First-principles data

## AlF2 + SiCl3F abstraction channel of the gas-phase AlF3 + SiCl3 reaction
transition-state theory with Eckart tunneling on ωB97M-V//ωB97X-D3(BJ) results
remark: a lower saddle may exist
log₁₀ reaction probability per collision (100 °C, high-pressure limit): -8.4
log₁₀ reaction probability per collision (200 °C, high-pressure limit): -7.7
log₁₀ reaction probability per collision (300 °C, high-pressure limit): -7.3
log₁₀ reaction probability per collision (400 °C, high-pressure limit): -7.0

## gas-phase oxidative addition Mo(CH2CHCH2)Cp(CO) + Si2H6 → Mo(CH2CHCH2)(SiH3)2Cp(CO)
transition-state theory with Eckart tunneling on ωB97M-V//ωB97X-D3(BJ) results
remark: this method missed its lab check on rates; part of the path wasn't followed, so the barrier may be higher; overstated, as the saddle lies below the reactants; may be far slower at low pressure
log₁₀ reaction probability per collision (100 °C, high-pressure limit): -6.1
log₁₀ reaction probability per collision (200 °C, high-pressure limit): -6.1
log₁₀ reaction probability per collision (300 °C, high-pressure limit): -6.1
log₁₀ reaction probability per collision (400 °C, high-pressure limit): -6.1

## the gas-phase oxidative addition Ru(PhEt) + H2O → RuH(PhEt)(OH), PhEt: ethylbenzene
transition-state theory with Eckart tunneling on ωB97M-V//ωB97X-D3(BJ) (ωB97X-V for some structures) results
remark: this method missed its lab check on rates; needs a change of spin, so may be far slower; may be far slower at low pressure
log10 of the per-collision reaction probability for the singlet pathway at 100 °C in the high-pressure limit: -8.9
log10 of the per-collision reaction probability for the singlet pathway at 200 °C in the high-pressure limit: -8.1
log10 of the per-collision reaction probability for the singlet pathway at 300 °C in the high-pressure limit: -7.5
log10 of the per-collision reaction probability for the singlet pathway at 400 °C in the high-pressure limit: -7.1

## the gas-phase reaction HF + Si(OCH3)(OSiH3)3 → Si(OH)(OSiH3)3 + CH3F, second reactant: a molecular model of a methoxy group; surface modeled: silica
transition-state theory with Eckart tunneling on ωB97M-V//ωB97X-D3(BJ) results
remark: not checked against measurements
log₁₀ reaction probability per collision (100 °C, high-pressure limit): -40.2
log₁₀ reaction probability per collision (200 °C, high-pressure limit): -32.6
log₁₀ reaction probability per collision (300 °C, high-pressure limit): -27.7
log₁₀ reaction probability per collision (400 °C, high-pressure limit): -24.2

## clean Mo(110) surface, reaction Mo(PhEt)2 → C16H19Mo* + H* (by C-H scission; Mo(PhEt)2 = bis(ethylbenzene)molybdenum) at a full inhibitor layer of 3-hexyne (bound by hexyne → C6H9* + ½ H2; 3.3 per nm²), less one molecule per cell,, surface cell area 1.54 nm², p = 10 Pa
transition-state theory on rev-vdW-DF2//r2SCAN+rVV10 results
remark: not checked against measurements; a structure isn't fully relaxed; with estimated vibrations
log10 of the reaction probability per impingement at T = 250 °C: -4.7

## native copper oxide modeled as Cu2O(100) with 5.6 bridging OH nm⁻², reaction [C2H5O]* + MoCl5 → Cl* + [C2H5O]MoCl4 at a full inhibitor layer of ethanol (bound by EtOH + OH* → C2H5O* + H2O; 5.6 per nm²), surface cell area 1.43 nm², p = 10 Pa
transition-state theory on optB88-vdW//r2SCAN+rVV10 results
remark: not checked against measurements; from a constrained structure, not a true saddle; with estimated vibrations
log10 of the reaction probability per impingement at T = 400 °C: -4.3

## gas-phase ligand exchange Ru(Me-amd)2(CO)2 + BH3 → RuH(Me-amd)(CO)2 + BH2N(C(CH3)(NCH3))(CH3), Me-amd: N,N'-dimethylacetamidinate
transition-state theory with Eckart tunneling on ωB97M-V//ωB97X-D3(BJ) results
remark: not checked against measurements; in ωB97M-V at 300 °C it's limited by collisions, so only an upper bound; overstated, as the saddle lies below the reactants; the pair may be trapped as a complex
log₁₀ reaction probability per collision (100 °C, high-pressure limit): 0.0
log₁₀ reaction probability per collision (200 °C, high-pressure limit): 0.0
log₁₀ reaction probability per collision (300 °C, high-pressure limit): -0.1
log₁₀ reaction probability per collision (400 °C, high-pressure limit): -0.4

## gas-phase reaction Al(CH3)3 + CH3OH → Al(CH3O)(CH3)2 + CH4
transition-state theory with Eckart tunneling on ωB97M-V//ωB97X-D3(BJ) results
remark: this method missed its lab check on rates; overstated, as the saddle lies below the reactants
log₁₀ reaction probability per collision (100 °C, high-pressure limit): -2.4
log₁₀ reaction probability per collision (200 °C, high-pressure limit): -2.9
log₁₀ reaction probability per collision (300 °C, high-pressure limit): -3.2
log₁₀ reaction probability per collision (400 °C, high-pressure limit): -3.3

## the gas-phase ligand exchange Pt(MeCp)(CH3)3 + AlH3 → PtH(CH3)3 + AlH2(MeCp)
transition-state theory with Eckart tunneling on ωB97M-V//ωB97X-D3(BJ) results
remark: not checked against measurements; the pair may be trapped as a complex
log₁₀ reaction probability per collision (100 °C, high-pressure limit): -10.0
log₁₀ reaction probability per collision (200 °C, high-pressure limit): -7.4
log₁₀ reaction probability per collision (300 °C, high-pressure limit): -6.3
log₁₀ reaction probability per collision (400 °C, high-pressure limit): -6.0

## gas-phase reaction HfCl4 + SiH(NH2)3 → HfHCl3 + SiCl(NH2)3, second reactant: a molecular model of a hydride on nitride; surface modeled: silicon nitride
transition-state theory with Eckart tunneling on ωB97M-V//ωB97X-D3(BJ) results
remark: not checked against measurements; in ωB97M-V at 300 °C it's limited by the products' separation, so only an upper bound; the pair has a much lower bound form, so the molecule may stay on the site instead; another of the model's groups binds in the highest saddle, which may lie too low; a lower saddle may exist; overstated, as the saddle lies below the reactants; the pair may be trapped as a complex
log₁₀ reaction probability per collision (100 °C, high-pressure limit): -10.2
log₁₀ reaction probability per collision (200 °C, high-pressure limit): -7.9
log₁₀ reaction probability per collision (300 °C, high-pressure limit): -6.5
log₁₀ reaction probability per collision (400 °C, high-pressure limit): -6.1

## amorphous Al2O3 with 7.2 OH per nm², reaction [C5H7O2]* + Mo(C6H6)2 → [C5H7O2]Mo(C6H6)* + C6H6 at a full inhibitor layer of acetylacetone (enol) (bound by Hacac + OH* → C5H7O2* + H2O; 3.6 per nm²), less one molecule per cell,, 1.11 nm² cell, gas at 10 Pa
transition-state theory on HSE06-D3(BJ)//r2SCAN+rVV10 results
remark: not checked against measurements; a lower path may exist; a structure isn't fully relaxed; an unconfirmed saddle; one patch of a glass that a learned potential made; the slab has a lower form; with estimated vibrations
log10 of the reaction probability per impingement at T = 250 °C: -23.1

## gas-phase protolysis Ir(EtCp)(chd) + CH3OH → Ir(CH3O)(chd) + EtCpH, EtCpH: 1-ethylcyclopentadiene, chd: 1,3-cyclohexadiene
transition-state theory with Eckart tunneling on ωB97M-V//ωB97X-D3(BJ) results
remark: this method missed its lab check on rates; part of the path wasn't followed, so the barrier may be higher
log₁₀ reaction probability per collision (100 °C, high-pressure limit): -26.4
log₁₀ reaction probability per collision (200 °C, high-pressure limit): -22.0
log₁₀ reaction probability per collision (300 °C, high-pressure limit): -19.1
log₁₀ reaction probability per collision (400 °C, high-pressure limit): -17.0

## clean W(110) surface, reaction Mo(PhEt)2 → C16H19Mo* + H* (by C-H scission; Mo(PhEt)2 = bis(ethylbenzene)molybdenum) at a full inhibitor layer of bis(dimethylamino)dimethylsilane (bound by SiMe2(NMe2)2 → SiC4H12N* + C2H6N*; 1.3 per nm²), less one molecule per cell,, surface cell area 1.48 nm², p = 10 Pa
transition-state theory on r2SCAN+rVV10 results
remark: not checked against measurements; a structure isn't fully relaxed; with estimated vibrations
log10 of the reaction probability per impingement at T = 250 °C: 0.0

## a-SiO2 (4.1 OH/nm²), reaction O-H* + Zr(NMe2)4 → O-Zr(NMe2)3* + HNMe2 (with further changes of bonds; Zr(NMe2)4 = tetrakis(dimethylamido)zirconium), surface cell area 1.45 nm², p = 10 Pa
transition-state theory on HSE06-D3(BJ)//r2SCAN+rVV10 results
remark: r2SCAN+rVV10 missed its lab check on sticking probabilities; an upper limit; no saddle was found; one patch of a glass that a learned potential made; the slab has a lower form
log10 of the reaction probability per impingement at T = 250 °C: 0.0

## clean Cu(111) surface, reaction C2H3O2* + NH3 → AcOH + NH2* at a full inhibitor layer of acetic acid (bound by AcOH → C2H3O2* + ½ H2; 6.7 per nm²), surface cell area 1.48 nm², p = 10 Pa
transition-state theory on r2SCAN+rVV10 results
remark: this method missed its lab check on layers' densities and losses; other bonds change too
log10 of the reaction probability per impingement at T = 250 °C: -7.8

## gas-phase conversion of TiI4 to Ti(SiCl3)I3 via silylation by SiHCl3 with release of HI
transition-state theory with Eckart tunneling on ωB97M-V//ωB97X-D3(BJ) results
remark: not checked against measurements
log₁₀ reaction probability per collision (100 °C, high-pressure limit): -31.4
log₁₀ reaction probability per collision (200 °C, high-pressure limit): -25.8
log₁₀ reaction probability per collision (300 °C, high-pressure limit): -22.1
log₁₀ reaction probability per collision (400 °C, high-pressure limit): -19.5

## gas-phase abstraction Rh(acac)3 + H → Rh(CH3C(O)CHC(CH2)O)(acac)2 + H2, acac: acetylacetonate
transition-state theory with Eckart tunneling on ωB97M-V//ωB97X-D3(BJ) results
remark: not checked against measurements
log₁₀ reaction probability per collision (100 °C, high-pressure limit): -5.6
log₁₀ reaction probability per collision (200 °C, high-pressure limit): -4.9
log₁₀ reaction probability per collision (300 °C, high-pressure limit): -4.3
log₁₀ reaction probability per collision (400 °C, high-pressure limit): -3.9

## non-crystalline Si3N4 with 4.3 surface NH2 and 4.3 surface NH per square nanometer, reaction N-H* + HfCp2Cl2 → N-Hf(C5H5)2Cl* + HCl (HfCp2Cl2 = dichlorobis(cyclopentadienyl)hafnium), surface cell area 1.16 nm², p = 10 Pa
transition-state theory on ωB97M-V//r2SCAN+rVV10 results
remark: r2SCAN+rVV10 missed its lab check on sticking probabilities; its edge-sharing tetrahedra may be unusually reactive; one patch of a glass that a learned potential made; the slab has a lower form
log10 of the reaction probability per impingement at T = 250 °C: -6.4

## bare TiN(100), reaction Ru(PhEt)(Et-chd) → Ru(PhEt)* + Et-chd* (Ru(PhEt)(Et-chd) = (1-ethyl-1,4-cyclohexadiene)(ethylbenzene)ruthenium) at a full inhibitor layer of acetic acid (bound by AcOH → C2H3O2* + ½ H2; 5.6 per nm²), 1.78 nm² cell, gas at 10 Pa
transition-state theory on rev-vdW-DF2//r2SCAN+rVV10 results
remark: not checked against measurements; a structure isn't fully relaxed; from a constrained structure, not a true saddle; with estimated vibrations
log10 of the reaction probability per impingement at T = 250 °C: -52.6

## the gas-phase abstraction Al(CH3)3 + CH3 → Al(CH2)(CH3)2 + CH4
transition-state theory with Eckart tunneling on ωB97M-V//ωB97X-D3(BJ) results
log₁₀ reaction probability per collision (100 °C, high-pressure limit): -9.1
log₁₀ reaction probability per collision (200 °C, high-pressure limit): -8.0
log₁₀ reaction probability per collision (300 °C, high-pressure limit): -7.2
log₁₀ reaction probability per collision (400 °C, high-pressure limit): -6.6

## the gas-phase abstraction InCl3 + CH3 → InCl2 + CH3Cl
transition-state theory with Eckart tunneling on ωB97M-V//ωB97X-D3(BJ) results
log₁₀ reaction probability per collision (100 °C, high-pressure limit): -11.0
log₁₀ reaction probability per collision (200 °C, high-pressure limit): -9.2
log₁₀ reaction probability per collision (300 °C, high-pressure limit): -8.1
log₁₀ reaction probability per collision (400 °C, high-pressure limit): -7.2

## the gas-phase ligand exchange NiCp2 + Al(CH3)3 → Ni(CH3)Cp + Al(CH3)2Cp
transition-state theory with Eckart tunneling on ωB97M-V//ωB97X-D3(BJ) results
remark: not checked against measurements; one step's saddle wasn't found in DFT
log₁₀ reaction probability per collision (100 °C, high-pressure limit): -13.2
log₁₀ reaction probability per collision (200 °C, high-pressure limit): -10.1
log₁₀ reaction probability per collision (300 °C, high-pressure limit): -8.7
log₁₀ reaction probability per collision (400 °C, high-pressure limit): -8.1

## a-HfO2 (6.7 OH/nm²), reaction OH* + nPrCOOH → C4H7O2* + H2O (nPrCOOH = butanoic acid), surface cell area 1.19 nm², p = 10 Pa
transition-state theory on optB88-vdW//r2SCAN+rVV10 results
remark: r2SCAN+rVV10 missed its lab check on sticking probabilities; an upper limit; no saddle was found; one patch of a glass that a learned potential made; with estimated vibrations
log10 of the reaction probability per impingement at T = 250 °C: 0.0

## the gas-phase abstraction TiF4 + SiCl3 → TiF3 + SiCl3F
transition-state theory with Eckart tunneling on ωB97M-V//ωB97X-D3(BJ) results
remark: not checked against measurements
log₁₀ reaction probability per collision (100 °C, high-pressure limit): -9.5
log₁₀ reaction probability per collision (200 °C, high-pressure limit): -8.5
log₁₀ reaction probability per collision (300 °C, high-pressure limit): -7.9
log₁₀ reaction probability per collision (400 °C, high-pressure limit): -7.4

## gas-phase insertion pathway from BCl3 + SiCl2 to BCl2SiCl3
transition-state theory with Eckart tunneling on ωB97M-V//ωB97X-D3(BJ) results
remark: this method missed its lab check on rates; may be far slower at low pressure
log₁₀ reaction probability per collision (100 °C, high-pressure limit): -5.7
log₁₀ reaction probability per collision (200 °C, high-pressure limit): -5.6
log₁₀ reaction probability per collision (300 °C, high-pressure limit): -5.4
log₁₀ reaction probability per collision (400 °C, high-pressure limit): -5.3

## the gas-phase protolysis Ni(acac)2 + HCl → Ni(acac)Cl + Hacac, Hacac: acetylacetone (enol), acac: acetylacetonate
transition-state theory with Eckart tunneling on ωB97M-V//ωB97X-D3(BJ) (ωB97X-V for some structures) results
remark: this method missed its lab check on rates; a ground state's spin is unsure; overstated, as the saddle lies below the reactants
log₁₀ reaction probability per collision (100 °C, high-pressure limit): -2.2
log₁₀ reaction probability per collision (200 °C, high-pressure limit): -2.5
log₁₀ reaction probability per collision (300 °C, high-pressure limit): -2.7
log₁₀ reaction probability per collision (400 °C, high-pressure limit): -2.9

## ligand-exchange pathway from MoOF4 + SiH(CH3)3 to MoH(O)F3 + SiF(CH3)3 in the gas phase
transition-state theory with Eckart tunneling on ωB97M-V//ωB97X-D3(BJ) results
remark: not checked against measurements; part of the path wasn't followed, so the barrier may be higher
log₁₀ reaction probability per collision (100 °C, high-pressure limit): -13.6
log₁₀ reaction probability per collision (200 °C, high-pressure limit): -11.9
log₁₀ reaction probability per collision (300 °C, high-pressure limit): -10.8
log₁₀ reaction probability per collision (400 °C, high-pressure limit): -10.0

## gas-phase reaction Al(C2H5)3 + N2H4 → Al(NH2NH)(C2H5)2 + C2H6
transition-state theory with Eckart tunneling on ωB97M-V//ωB97X-D3(BJ) results
remark: this method missed its lab check on rates
log₁₀ reaction probability per collision (100 °C, high-pressure limit): -7.2
log₁₀ reaction probability per collision (200 °C, high-pressure limit): -6.9
log₁₀ reaction probability per collision (300 °C, high-pressure limit): -6.6
log₁₀ reaction probability per collision (400 °C, high-pressure limit): -6.4

## gas-phase abstraction Ru(C6H6)(chd) + OH → Ru(cyclo[CH2CHCHCHCHCH])(C6H6) + H2O, chd: 1,3-cyclohexadiene
transition-state theory with Eckart tunneling on ωB97M-V//ωB97X-D3(BJ) results
remark: not checked against measurements; in ωB97M-V at 300 °C it's limited by collisions, so only an upper bound; part of the path wasn't followed, so the barrier may be higher; overstated, as the saddle lies below the reactants
log₁₀ reaction probability per collision (100 °C, high-pressure limit): 0.0
log₁₀ reaction probability per collision (200 °C, high-pressure limit): 0.0
log₁₀ reaction probability per collision (300 °C, high-pressure limit): -0.2
log₁₀ reaction probability per collision (400 °C, high-pressure limit): -0.5

## gas-phase ligand exchange Ni(CH2CHCH2)Cp + AlCl3 → Ni(CH2CHCH2)Cl + AlCpCl2
transition-state theory with Eckart tunneling on ωB97M-V//ωB97X-D3(BJ) results
remark: not checked against measurements; in ωB97M-V at 300 °C it's limited by the products' separation, so only an upper bound; overstated, as the saddle lies below the reactants
log₁₀ reaction probability per collision (100 °C, high-pressure limit): -11.7
log₁₀ reaction probability per collision (200 °C, high-pressure limit): -8.8
log₁₀ reaction probability per collision (300 °C, high-pressure limit): -7.0
log₁₀ reaction probability per collision (400 °C, high-pressure limit): -5.7

## the gas-phase reaction Hf(CH3O)3Cp + Si(NH2)4 → Hf(CH3O)3(NH2) + Si(NH2)3(cyclo[CHCHCHCHCH]), second reactant: a molecular model of an amino group; surface modeled: silicon nitride
transition-state theory with Eckart tunneling on ωB97M-V//ωB97X-D3(BJ) results
remark: not checked against measurements; another of the model's groups binds in the highest saddle, which may lie too low
log₁₀ reaction probability per collision (100 °C, high-pressure limit): -19.9
log₁₀ reaction probability per collision (200 °C, high-pressure limit): -17.3
log₁₀ reaction probability per collision (300 °C, high-pressure limit): -15.7
log₁₀ reaction probability per collision (400 °C, high-pressure limit): -14.4

## clean Ru(0001) surface, reaction SiH(NMe2)3 → Si(NMe2)3* + H* (SiH(NMe2)3 = tris(dimethylamino)silane) at a full inhibitor layer of (dimethylamino)trimethylsilane (bound by SiMe3(NMe2) → SiC5H14N* + ½ H2; 1.9 per nm²), less one molecule per cell,, surface cell area 1.57 nm², p = 10 Pa
transition-state theory on r2SCAN+rVV10 results
remark: not checked against measurements; with estimated vibrations
log10 of the reaction probability per impingement at T = 250 °C: 0.0